Task: estimate the GGA-PBEsol result for a neutral Sb_{As} center in ordered In0.5Al0.5As0.25Sb0.75 (P1) (32-atom cell).
Answer: calculated widest gap near the Fermi level 0.303 eV and calculated gap between filled and empty levels 0.303 eV